Compound; Space group; Case; Method; Specific surface energy [J m⁻²]
(11-20)-oriented VHfNbC3 surface; P3m1; d_slab = 4.7 Å; DFT-PBEsol; 3.58
(110)-oriented chalcopyrite Ga0.5Al0.5As surface; I-42d; d_slab = 18.0 Å; PET-OMat-S+D3(BJ) (machine-learned potential); 0.89
(100)-oriented Ta5W surface; Cmmm; d_slab = 13.8 Å; DFT-r2SCAN; 2.74
(010)-oriented ZrTiTe3 surface; P21/m; d_slab = 5.7 Å; PET-MAD-S 1.6 (machine-learned potential); 0.61